Calculated properties

We ran r2SCAN+rVV10 with HSE06 band edges on double perovskite Ca₃WO₆ (101̄)/tetragonal AlInAs₂ (112) [zincblende (110)] and found that its valence-band offset (Ca₃WO₆ minus AlInAs₂) is -3.18 eV and its conduction-band offset (Ca₃WO₆ minus AlInAs₂) is 0.05 eV.

When the HfS₂/BiClTe vdW heterojunction is calculated with r2SCAN+rVV10 with HSE06 band edges (remark: this method failed a lab check: barrier for holes), the valence-band offset (BiClTe minus HfS₂) is 0.879 eV.

When rhombohedral MoS₂ (0001)/tetragonal Ga₂AsP (112) [zincblende (110)] is calculated with r2SCAN+rVV10 with HSE06 band edges, the valence-band offset (MoS₂ minus Ga₂AsP) is -0.22 eV and the conduction-band offset (MoS₂ minus Ga₂AsP) is -0.56 eV.

When monoclinic HfO₂ (111̄) grown on orthorhombic Ag₂GeS₃ (100) is calculated with r2SCAN+rVV10, the W_sep is 0.40 J/m^2, the minimum distance across the interface d_min is 2.31 Å and the interface dipole is -0.24 eV.

When a-Ta₀.₇Zr₀.₃O₂.₃₅ on SiGe is calculated with r2SCAN with hybrid band edges (remark: a learned potential made the glass; this method failed its lab check), the conduction band offset (Ta₀.₇Zr₀.₃O₂.₃₅ minus SiGe) is 1.213 eV and the valence band offset (barrier for holes from SiGe into Ta₀.₇Zr₀.₃O₂.₃₅) is 3.449 eV.

We ran r2SCAN+rVV10 on cubic ZnSe (110)/tetragonal AlInAs₂ (100) [zincblende (110)] (remark: not checked against measurements) and found that its valence-band offset (ZnSe minus AlInAs₂) is -0.78 eV and its conduction-band offset (ZnSe minus AlInAs₂) is -0.14 eV.

When Fe as an interstitial at the interface of SiO2 on Si(001), graded model (1.69×10¹⁴ per cm²) is calculated with r2SCAN (remark: an idealized interface; this method failed its lab check), the impurity energy at the interface relative to the Si interior is 0.08 eV and the ΔV_dopant (electron energy, SiO₂ − Si) is -0.12 eV.

We ran r2SCAN+rVV10 on R-3c Ni3C(01-12) on Cmcm MgTi2O5(001) (remark: this method failed a lab check: work of separation) and found that its W_sep is 1.71 J/m^2.

We ran r2SCAN+rVV10 with HSE06 band edges on rhombohedral perovskite PrAlO₃ (101̄4)/cubic AlP (110) (remark: 4f levels left out) and found that its valence-band offset (PrAlO₃ minus AlP) is -3.30 eV and its conduction-band offset (PrAlO₃ minus AlP) is -0.12 eV.

We ran HSE06+SOC on In₀.₂₅Al₀.₇₅As₀.₄₃₇₅P₀.₅₆₂₅/InₓGa₁₋ₓAs (x = 0.0625) grown on GaAs(001) and found that its conduction-band offset (In₀.₀₆₂₅Ga₀.₉₃₇₅As minus In₀.₂₅Al₀.₇₅As₀.₄₃₇₅P₀.₅₆₂₅) is -0.151 eV, its valence-band offset (In₀.₂₅Al₀.₇₅As₀.₄₃₇₅P₀.₅₆₂₅ minus In₀.₀₆₂₅Ga₀.₉₃₇₅As) is -0.674 eV, its computed bandgap of In₀.₂₅Al₀.₇₅As₀.₄₃₇₅P₀.₅₆₂₅ is 2.017 eV and its computed bandgap of In₀.₀₆₂₅Ga₀.₉₃₇₅As is 1.191 eV.

When a film of largely disordered Y₃Ir on a-Al₂O₃ is calculated with r2SCAN with HSE06 band edges (remark: a learned potential made the glass; doubtful), the p-type Schottky barrier is 5.164 eV.

When hexagonal CuS (0001) grown on cubic Nb₃Pt (111) is calculated with r2SCAN+rVV10, the W_sep is 4.21 J/m^2, the minimum distance across the interface d_min is 2.42 Å and the work function of CuS minus that of Nb₃Pt is 1.62 eV.